adsorbed Al(C₂H₅)I on the Al-terminated ZrAl₃(110) slab in the D0₂₃ structure
functional: rev-vdW-DF2
remark: some starts fell apart, so it may be short-lived
shortest Al–Zr bond length between adsorbate and surface: 2.78 angstrom
shortest bond from adsorbate Al to surface Al: 2.89 angstrom
shortest I–Al bond length between adsorbate and surface: 2.75 angstrom
internal Al-C bond length of the adsorbate: 1.99 angstrom
d_max(C-H) within the adsorbate: 1.11 angstrom
C–C bond length in the adsorbate: 1.54 angstrom